First-principles data

According to r2SCAN+rVV10, a Zn substitutional on Sb (site 5 of 5) in BiSb5Se3Te6 (#1) (1 in 10) has a substitution energy of 0.04 eV.